Computed values

## Hf2Ti2IrCu (P4/mmm), (001)-plane biaxial strain: -1.2%
TM results
electronic density of states near the Fermi level (within about 0.2 eV): 0.472 states/eV per atom

## Nb8Fe (Fmmm), at 8 GPa
r²SCAN results
electronic density of states near the Fermi level (within about 0.2 eV): 0.917 states/eV per atom

## diyttrium triselenide (P-3m1), +2.25% [1-100]/[0001] shear strain
HSE06 results
calculated smallest direct gap: 2.273 eV
directionally averaged hole effective mass (harmonic mean): 0.289 m_e
median optical transition energy: 5.229 eV

## Mn5CoNi (R3m), (0001)-plane biaxial strain: -2%
r²SCAN+rVV10 results
volume: 10 Å3/atom